Calculated properties

According to GGA-PBEsol, MgZn₃W₄O₁₆ (#5) has an energy of mixing ΔE_mix (reference states: ZnWO₄ and MgWO₄, both in space group P2/c) of -0.311 meV/atom.
According to HSE06, MgZnW2O8 (P2) has an energy of mixing ΔE_mix (reference states: ZnWO₄ and MgWO₄, both in space group P2/c) of -0.353 meV/atom.